Simulation summary

| crystal | symmetry | system | theory | result |
|---|---|---|---|---|
| In2SnTe | #122 | (211) face | r2SCAN meta-GGA | surface energy 0.41 J/m² |
| HoFe2Ge2 | #139 | - | r2SCAN, with independent particles | film's extinction coefficient k at 365 nm 1.89; film's refractive index n at 365 nm 2.63 |
| La3HfO | Pm-3m | - | r2SCAN+rVV10 | bulk modulus 69 GPa |
| SrFeTeO6 | C2 | - | r2SCAN meta-GGA | free path beyond which half of the heat is carried at 300 K by the Boltzmann equation in r2SCAN 23.3 nm; share of the heat-carrying phonons' scattering that is by four-phonon collisions at 300 K by the Boltzmann equation in r2SCAN 5.0 % |
| K2Au7Cd12 | #174 | - | r2SCAN meta-GGA | net magnetic moment 0.00 μB per atom |
| Rb4CuSi2O7 | P-1 | - | r2SCAN+U | formation energy -2.32 eV per atom |
| ordered Mg0.5Cd0.5SnP2 | #82 | - | G0W0@r2SCAN | electrons' onset of fast impact ionisation by G0W0 5.24 eV; calculated band gap by G0W0, as the ionisation rates use it 1.78 eV; holes' onset of fast impact ionisation by G0W0 3.9 eV; lifetime of electrons 15 eV above the conduction bottom by G0W0 0.46 fs |
| Ag2CdSiTeSe3 | #8 | - | r2SCAN meta-GGA | bulk modulus 49 GPa |